Simulation summary

amorphous SiO$_2$ film surface with an areal OH density of 4.1/nm², reaction [C4H6O2]H* + RuO4 → [C4H6O2]ORuO2(OH)* at a full inhibitor layer of butanoic acid (bound by nPrCOOH + OH* → C4H7O2* + H2O; 3.4 per nm²), less one molecule per cell,, 1.45 nm² supercell, gas pressure 10 Pa by transition-state theory on r2SCAN+rVV10 (remark: not checked against measurements; one patch of a glass that a learned potential made; the slab has a lower form; with estimated vibrations) → Arrhenius activation energy at 250 °C, relative to the adsorbed state 1.08 eV, log10 of the prefactor of the reaction from the adsorbed state in s⁻¹ at 250 °C 12.2, log10 of the first-order rate constant for reaction of the adsorbed species, in s⁻¹, at 250 °C 1.8, decadic logarithm of the reverse reaction rate constant, k in s⁻¹, at 250 °C -2.5, log10 of the reactive uptake coefficient at 250 °C -9.1